Calculated properties

Ge (Fd-3m) with S on 0.781% of the Ge sites (3.4×10²⁰ cm⁻³), periodic array of neutral dopants, at the undoped r2SCAN lattice, site symmetry -43m | r2SCAN (remark: not checked against measurements) | mean nearest-neighbor distance of S 2.537 Å | displacement of S from the lattice site 0.00 Å | mean nearest-neighbor distance of the replaced atom in the undoped host 2.458 Å